Calculated properties

Hg₂Zn₂S₃Se [R3m, No. 160] / Stillinger-Weber (force field) / elastic stiffness c44: 27.07 GPa / νH: 0.329 / isotropic aggregate VP: 4.258 km/s / transverse acoustic velocity vT in polycrystalline form: 2.149 km/s / Debye characteristic temperature from elastic data: 251.3 K
strontium cobalt gallium oxide (SrCoGaO₆) [P312, No. 149] / r2SCAN meta-GGA / net spin moment: 0.4 μ_B/atom
lead telluride (Pb₃Te₄) [C2/m, No. 12] / MACE-MPA-0 (machine-learned potential) / V/N: 36 Å3/atom
K2SnBr6 [Fm-3m], on the lattice of K2SnCl6 / DFT (PBEsol) / conduction-band effective mass: 0.19 m_0
Hg₂CdSTe₂ [I4̄m2, No. 119], cell parameters taken from Hg₂ZnSTe₂ / PET-MAD-S 1.6 (machine-learned potential) / elastic stiffness c44: 16.99 GPa / νH: 0.406 / isotropic aggregate VP: 3.230 km/s / transverse acoustic velocity vT in polycrystalline form: 1.287 km/s / Debye characteristic temperature from elastic data: 140.0 K
MgLaYAl intermetallic [F4̄3m, No. 216] / r2SCAN meta-GGA / near-Fermi-level density of states (DOS, window half-width ≈ 0.4 eV): 0.645 states/eV per atom
Pt6GaSn [Fm-3m], at 12 GPa / DFT (PBEsol) / V/N: 15 Å3/atom
Tl2LiTiCl6 [P-3m1] / DFT (PBEsol) (remark: without LO-TO splitting) / highest Γ-point phonon frequency: 388 1/cm
Hf2Nb2WC5 [R3m] / MACE-MPA-0 (machine-learned potential) / V/N: 12 Å3/atom
yttrium aluminum gallium nitride (Y₂Al₃GaN₆) [P4mm, No. 99], P = 5 GPa / DFT (PBEsol) / V/N: 11 Å3/atom
Mo₂W₅ intermetallic [R3̄m, No. 166] / DFT (PBEsol) / lowest q = 0 optical phonon frequency ν_opt (minus sign if imaginary): 141.5 1/cm
VWRh₁₀ intermetallic [Imm2, No. 44] / SevenNet-0 (machine-learned potential) (remark: without LO-TO splitting) / highest Γ-point phonon frequency: 207 1/cm
Ti3Au3Zn3Al2Ga [P-1], P-1 order with 44% unlike pairs / PET-OMAD-S (machine-learned potential) / V/N: 15 Å3/atom
Ag₁₂In₃Au intermetallic [Fmm2, No. 42] / AM05 (remark: doubtful: the average over energy may be far from the value at the Fermi level itself, and can even change the other way) / near-Fermi-level density of states (DOS, window half-width ≈ 0.4 eV): 0.286 states/eV per atom
strontium lead hafnium oxide (SrPbHf₂O₆) [Pmma, No. 51], ordered, space group Pmma, 67% unlike pairs / OFR2 (remark: doubtful: it includes the strain energy of another functional's geometry) / energy relative to the Imm2 ordering: 0.709 meV per atom
uranium iron arsenide (UFeAs₂) [P4/nmm, No. 129], +2% [100] uniaxial strain / DFT (PBEsol) (remark: doubtful) / largest local magnetic moment (spin contribution): 0.417 Bohr magnetons
WMo5N3 [P3m1] / HSE06 hybrid DFT / B0: 357 GPa
calcium praseodymium scandium oxide (CaPr₂Sc₂O₇) [I4/mmm, No. 139] / MACE-MPA-0 (machine-learned potential) (remark: without LO-TO splitting) / highest Γ-point phonon frequency: 713 1/cm
Pb₃H₄Br₂ [P3̄m1, No. 164] / r2SCAN meta-GGA / elastic stiffness c13: 8.70 GPa / elastic stiffness c33: 20.62 GPa / elastic stiffness c44: 5.19 GPa
Ti5In4 [I4/mmm], +6.75% shear strain between [100] and [001] / SCAN+rVV10 / near-Fermi-level density of states (DOS, window half-width ≈ 0.2 eV): 0.682 states/eV per atom
TiNi₄Al₅ intermetallic [P4/mmm, No. 123], -2% biaxial strain parallel to (001) / SevenNet-0 (machine-learned potential) / V/N: 13 Å3/atom
cobalt nickel palladium germanide (CoNi₂PdGe₄) [Pm, No. 6] / PET-OMat-S (machine-learned potential) (remark: without LO-TO splitting) / highest Γ-point phonon frequency: 280 1/cm
barium cobalt lithium nitride (Ba₂CoLiN) [P4/mmm, No. 123], cell parameters taken from Ba₂CoAgN / BEEF-vdW / Debye characteristic temperature from elastic data: 256.9 K
HgCdSTe [R3m, No. 160] / r2SCAN meta-GGA / elastic stiffness c44: 11.38 GPa / νH: 0.367 / isotropic aggregate VP: 3.189 km/s / transverse acoustic velocity vT in polycrystalline form: 1.462 km/s / Debye characteristic temperature from elastic data: 157.1 K
Ge₃SSe₂Te₃ [P3m1, No. 156] / r²SCAN+rVV10 / calculated density: 5.820 g/cm^3 / mean nearest-neighbour (NN) spacing: 2.629 Å / unit-cell parameter a: 3.656 Å / lattice parameter c: 19.49 Å / ⟨d⟩ from the Ge site to its 6 NNs: 2.674 Å
Sc2Ga4AlInO12 [C2] / MVS / calculated lowest direct band-gap energy E_dir: 3.831 eV
Hf₂IrPtCu₂Al₂ [P4̄m2, No. 115] / M06-SX / calculated bandgap energy: 0.0 eV
scandium titanium copper silicide (ScTiCu₂Si₂) [P2₁/m, No. 11] / PET-OMAD-S (machine-learned potential) / V/N: 14 Å3/atom
Ag₂ZnSnS₃Te [Cm, No. 8] / r2SCAN meta-GGA / conduction-band effective mass: 0.11 m_0
hafnium zirconium oxide (HfZr₃O₈) [C222, No. 21], cell parameters taken from HfTi₃O₈ / WC / calculated lowest direct band-gap energy E_dir: 4.039 eV
Mg₂SnS₂Te [P3m1, No. 156] / DFT-LDA / conduction-band effective mass: 0.30 m_0
Hf2WPt [P4/mmm] / BEEF-vdW / lowest q = 0 optical phonon frequency ν_opt (minus sign if imaginary): 94.35 1/cm